Simulation summary

When Rb2SnI6 [Fm-3m] is calculated with HSE06@PBE, the calculated band-gap energy is 0.83 eV.
We ran PBE0@PBE on Bi1 Li4 Nb2 O12 Ta1 [R3, #146] and found that its calculated band-gap energy is 4.32 eV.